PBEsol+SOC predicts that a PtAg(11-20) slab [P-6m2] (8.4 Å thick film) has a near-Fermi-level density of states (DOS, window half-width ≈ 0.2 eV) of 0.639 states/eV per atom. GGA-PBEsol predicts that a Bi-I(11-20) slab (13.8 Å thick film) has a near-Fermi-level density of states (DOS, window half-width ≈ 0.2 eV) of 0.298 states/eV per atom. RPBE gives a MoTiC2(11-20) slab [P-6m2] (3.6 Å thick film) a near-Fermi-level density of states (DOS, window half-width ≈ 0.2 eV) of 0.652 states/eV per atom. GGA-PBEsol gives the (100) surface of ε-Ag3Sn [Pmmn] (9.5 Å film) a near-Fermi-level density of states (DOS, window half-width ≈ 0.2 eV) of 0.271 states/eV per atom. r2SCAN meta-GGA gives a Ni3Te2(010) slab [P2_1/m] (3.7 Å thick film) a near-Fermi-level density of states (DOS, window half-width ≈ 0.2 eV) of 0.700 states/eV per atom. DFT-LDA predicts that 1T-VTe2 [P-3m1] has a near-Fermi-level density of states (DOS, window half-width ≈ 0.2 eV) of 0.895 states/eV per atom, an average electron speed at the Fermi level of 2.900 10⁵ m/s, a highest spin magnetic moment among all atomic sites of 0.000 μB and a spin polarization around the Fermi energy of 0.76 %. GGA-PBE predicts that a (11-20)-oriented film of MoC (roughly 7 angstroms thick) has a near-Fermi-level density of states (DOS, window half-width ≈ 0.2 eV) of 0.446 states/eV per atom. revPBE predicts that the (010) surface of Pt2SSe3 [Cm] (7.4 Å film) has a near-Fermi-level density of states (DOS, window half-width ≈ 0.2 eV) of 0.605 states/eV per atom.